Computed values

formula  system  method  remark  result
CH3CC adsorbed on Ru(0001) precovered with 3.9 N per nm²  1.02 nm² cell  optB88-vdW//rev-vdW-DF2  the same calculation in rev-vdW-DF2 missed its lab check on clean surfaces; the search may have missed a lower arrangement of the layer  energy of formation from CH4(g) and H2(g) 2.95 eV; weakening of adsorption relative to the clean surface (positive if weaker) 0.61 eV
single N-for-O substitution in a low-density model of amorphous InGaZnO4 at 5.24 g/cm³  at an O site originally bonded to Ga at 1.81 Å, Ga at 1.85 Å, Zn at 2.01 Å, Fermi level at the conduction band minimum, against ½N2 and ½O2  DFT (r2SCAN)  a learned potential made the glass; not checked against measurements, and a related check on crystals missed; a single hole may be bound too weakly; one site in one model; may include the glass's own relaxation  E_f (q = 0) 4.49 eV
CHC(O)CHC adsorbed on the Mo(110) surface  -  rev-vdW-DF2  this method missed its lab check  E_form (ref. CH4(g), H2O(g), H2(g)) 3.15 eV
Rh(CO) adsorbed on the Rh(211) surface  -  RPBE//rev-vdW-DF2  the same calculation in rev-vdW-DF2 missed its lab check  E_form using solid Rh and CH4, H2O and H2 gases as references 1.35 eV
HCO adsorbed on the Ir(211) surface  -  RPBE//rev-vdW-DF2  the same calculation in rev-vdW-DF2 missed its lab check  E_form (ref. CH4(g), H2O(g), H2(g)) 1.18 eV
Ni(CH3N(CH3)CH2C(CH3)O) on the Al/Ni-terminated NiAl(110) surface  -  r2SCAN+rVV10//rev-vdW-DF2  the same calculation in rev-vdW-DF2 missed its lab check  formation energy referenced to solid Ni and gas-phase CH4, H2O, NH3 and H2 5.13 eV